Calculated properties

* CrAu3 (Pm-3m): LDA+SOC net spin moment 1.12 μB per atom